MnBi<sub>2</sub>O<sub>4</sub> in P2<sub>1</sub>/c by r2SCAN+U -> cell volume per atom 16.3 Å^3/atom